First-principles data

Formula & Symmetry & Case & Functional & Remark & Result \\
\hline
CaGeS$_2$ & Pmc2$_1$ & temperature: 600 K & r2SCAN & - & 100 × F$_{cubic}$/F$_{harmonic}$ at classical thermal displacements 28; 4ph percentage of the scattering rate of heat-carrying modes 16; percentage of lattice thermal conductivity from wave-like tunnelling 22 \\
BaGeN2 & Cmce & - & r2SCAN & - & RMS atomic displacement (N, a axis, 298 K) 0.099 Å; b-axis RMS displacement of N at 298 K 0.096 Å; 298 K rms displacement ⟨u_c²⟩^(1/2) of nitrogen atoms 0.097 Å \\
AgScCr$_2$O$_8$ & I$\bar{4}$m2 & - & r2SCAN & - & electronic contribution to the dielectric constant 5.78; ionic permittivity 13.8; refr. index 2.40; refractive index anisotropy (Δn) 0.101; electronic zero-frequency reflectivity R(0) 0.170; electronic polarizability 21.7 Å³ per formula unit \\
TiNF & Pmmn & - & r2SCAN+rVV10 & - & constant-volume specific heat capacity at 298 K 0.694 kJ/(kg K) \\
Ba$_2$YAg$_5$S$_6$ & C2/m & - & r2SCAN & - & RMS atomic displacement (Y, a axis, 298 K) 0.093 Å; b-axis RMS displacement of Y at 298 K 0.090 Å; 298 K rms displacement ⟨u_c²⟩^(1/2) of yttrium atoms 0.095 Å; RMS atomic displacement (S, a axis, 298 K) 0.105 Å; b-axis RMS displacement of S at 298 K 0.105 Å; 298 K rms displacement ⟨u_c²⟩^(1/2) of sulfur atoms 0.104 Å \\
CsSb$_2$S$_4$ & P$\bar{1}$ & temperature: 300 K & r2SCAN+rVV10 & - & median mean free path of heat-carrying phonons 19 nm; median heat-carrier speed 1.7 km s⁻¹; thermal-conductivity-weighted median phonon lifetime 10 ps \\
Sr$_3$LaP$_3$ & P2$_1$3 & temperature: 600 K & r2SCAN+rVV10 & - & median mean free path of heat-carrying phonons 13 nm; median heat-carrier speed 2.2 km s⁻¹; thermal-conductivity-weighted median phonon lifetime 4.7 ps \\
Y4C7 & P21/c & holes & r2SCAN with spin–orbit coupling & The undoped crystal's own electrons and holes change the coefficient by 10 μV/K or more up to 10¹⁹ per cm³ at 900 K, and the second set's often at heavier doping and lower temperature too. Those values hang on the gap, and on giving electrons and holes the same relaxation time. r2SCAN usually makes a gap too narrow. HSE06 gives these bands a gap of 1.19 eV & S at carrier concentration 1e+18 cm⁻³ and T = 600 K 610 μV K⁻¹; S at carrier concentration 1e+19 cm⁻³ and T = 600 K 417 μV K⁻¹; S at carrier concentration 1e+20 cm⁻³ and T = 600 K 234 μV K⁻¹; S at carrier concentration 1e+21 cm⁻³ and T = 600 K 98 μV K⁻¹ \\